1. GeSi2N4 (space group #74), +1.12% shear strain between [010] and [001]: GFN1-xTB (tight binding) total energy per atom referenced to zero strain 0.646 meV atom⁻¹, shear stress component 1.960 GPa
2. selenium (space group #152), +2% uniaxial strain along [11-20]: PET-OMAD-S+D3(BJ) (machine-learned potential) total energy per atom referenced to zero strain 0.271 meV atom⁻¹, axial stress under uniaxial loading (tensile positive) 0.492 GPa
3. HZO (space group #115), -1.6% biaxial strain in the (001) plane: SevenNet-0+D3(BJ) (machine-learned potential) total energy per atom referenced to zero strain 9.446 meV atom⁻¹, mean in-plane normal stress in the tension-positive convention -8.453 GPa
4. BaB2ZrO6 (space group #148), -3% biaxial strain in the (0001) plane: PET-OMAD-S+D3(BJ) (machine-learned potential) total energy per atom referenced to zero strain 13.25 meV atom⁻¹, mean in-plane normal stress in the tension-positive convention -5.301 GPa